Calculations on the initial uptake of bis(ethylbenzene)molybdenum after the inhibitor ethanol (100 Pa; a layer with a one-molecule gap in each cell wherever it stays) on bare Mo(110) versus amorphous Si3N4 with 4.3 NH2 and 4.3 NH per nm² (precursor at 10 Pa) with transition-state theory on rev-vdW-DF2//r²SCAN+rVV10 (no better than guessing on published processes) (remark: this method missed its lab check on sticking probabilities; first steps on ideal surfaces, not a film's selectivity; one patch of a glass that a learned potential made; the slab has a lower form; this approach missed its lab check on selectivity; uptake on Mo(110) is rough; uptake on Si3N4 is rough) yield a decadic logarithm of the uptake rate ratio r(Mo(110))/r(Si<sub>3</sub>N<sub>4</sub>) at 150 °C of 10.1, a decadic logarithm of the uptake rate ratio r(Mo(110))/r(Si<sub>3</sub>N<sub>4</sub>) at 250 °C of 8.4 and a decadic logarithm of the uptake rate ratio r(Mo(110))/r(Si<sub>3</sub>N<sub>4</sub>) at 350 °C of 7.2.